Calculated properties

Compound & Space group & Case & Functional & Remark & Result \\
\hline
Co3NP & Cmcm & - & PBEsol & without LO-TO splitting & highest zone-center phonon 851 cm⁻¹ \\
Al3Se2Te2 & C2/m & - & PBEsol & - & bulk modulus 53 GPa \\
CaIn6Sc & P4/mmm & - & N12 & - & volume 23.4 Å³ per atom \\
Hg2SSnTe2 & Imm2 & - & vdW-DF2 & doubtful: it includes the strain energy of another functional's geometry & formation energy 0.04 eV per atom \\
MnO8Re2 & P-3m1 & - & PBEsol+DMFT & not the ground state & largest lasting moment of a d shell in the paramagnet 4.748 μB; largest instantaneous moment of a d shell 4.775 μB \\
CrMn3Ni2 & Amm2 & at a pressure of 4 GPa & r2SCAN & - & longest distance from Mn to its first shell of neighbours 2.520 Å; change in volume -1.383 % \\
HfInV2 & P4/mmm & - & PET-OMat-S (machine-learned potential) & not the ground state; without LO-TO splitting & highest zone-center phonon 279 cm⁻¹ \\
CuMnRbTe2 & I-4m2 & +1.2% uniaxial deformation along [001] & PBEsol & - & magnetic moment 1.00 μB per atom \\